DFT results

At the hybrid DFT (HSE06) level, La2Co2BC3 (P1) (remark: doubtful: it includes the strain energy of another functional's geometry) shows a ΔE_mix vs. Cc LaCoC2 and Cc LaCoB2 of 15.51 meV/atom.